Computed values

We ran HSE06 on r2SCAN geometries on the extrinsic (extra-plane) stacking fault on (111) in SiC (space group F4̄3m) (image separation of 48 Å) and found that its calculated reference band gap, defect-free bulk is 2.226 eV.